Simulation summary

According to DFT (r2SCAN), a substitutional Be impurity at the Al site in α-Al2O3 in R-3c (charge +1, C1 but nearly C3 symmetry, atom: the defect's Be, with 3 O as neighbours) has a single-atom (Einstein) wavenumber (stiffest axis, with all other atoms held) of 790 cm-1, a single-atom (Einstein) wavenumber (middle axis, with all other atoms held) of 762 cm-1 and a single-atom (Einstein) wavenumber (softest axis, with all other atoms held) of 399 cm-1. According to DFT (r2SCAN), C on O's site next to Ca on Hf's site in monoclinic HfO2 in P21/c (charge -1, at a 3-fold site of O, C1 symmetry, atom: the defect's C, with 1 O and 2 Hf as neighbours) has a single-atom (Einstein) wavenumber (stiffest axis, with all other atoms held) of 804 cm-1, a single-atom (Einstein) wavenumber (middle axis, with all other atoms held) of 548 cm-1 and a single-atom (Einstein) wavenumber (softest axis, with all other atoms held) of 378 cm-1. According to DFT (r2SCAN), a H interstitial defect adjacent to a F interstitial defect in α-quartz SiO2 (charge 0, C1 symmetry, atom: the defect's F, with 1 Si as neighbours) has a single-atom (Einstein) wavenumber (stiffest axis, with all other atoms held) of 705 cm-1, a single-atom (Einstein) wavenumber (middle axis, with all other atoms held) of 288 cm-1 and a single-atom (Einstein) wavenumber (softest axis, with all other atoms held) of 267 cm-1. According to DFT (r2SCAN), a substitutional Ga impurity at the Si site adjacent to a substitutional F impurity at the C site in 4H-SiC (4H polytype, charge 0, Cs symmetry, atom: the defect's F, with 1 Si and 1 Ga as neighbours) has a single-atom (Einstein) wavenumber (stiffest axis, with all other atoms held) of 588 cm-1, a single-atom (Einstein) wavenumber (middle axis, with all other atoms held) of 284 cm-1 and a single-atom (Einstein) wavenumber (softest axis, with all other atoms held) of 221 cm-1. At the DFT (r2SCAN) level, a C interstitial defect adjacent to a substitutional Te impurity in Si (charge +2, C1 symmetry, atom: the defect's C, with 4 Si as neighbours) shows a single-atom (Einstein) wavenumber (stiffest axis, with all other atoms held) of 767 cm-1, a single-atom (Einstein) wavenumber (middle axis, with all other atoms held) of 632 cm-1 and a single-atom (Einstein) wavenumber (softest axis, with all other atoms held) of 441 cm-1. At the DFT (r2SCAN) level, O on N's site next to a vacancy of N in β-Si3N4 in P63/m (charge -1, Cs symmetry, atom: the defect's O, with 2 Si as neighbours) shows a single-atom (Einstein) wavenumber (stiffest axis, with all other atoms held) of 860 cm-1, a single-atom (Einstein) wavenumber (middle axis, with all other atoms held) of 511 cm-1 and a single-atom (Einstein) wavenumber (softest axis, with all other atoms held) of 360 cm-1. According to PBEsol at r2SCAN's lattice, a substitutional C impurity at the N site in sinoite (Si2N2O) (charge -1, C1 symmetry, atom: the defect's C, with 3 Si as neighbours) has a single-atom (Einstein) wavenumber (stiffest axis, with all other atoms held) of 1011 cm-1. According to DFT (r2SCAN), a substitutional Si impurity at the Zr site adjacent to a substitutional F impurity at the O site in monoclinic ZrO2 in P2_1/c (charge -1, at a 4-fold site of O, C1 symmetry, atom: the defect's Si, with 3 O as neighbours) has a single-atom (Einstein) wavenumber (stiffest axis, with all other atoms held) of 449 cm-1, a single-atom (Einstein) wavenumber (middle axis, with all other atoms held) of 423 cm-1 and a single-atom (Einstein) wavenumber (softest axis, with all other atoms held) of 378 cm-1.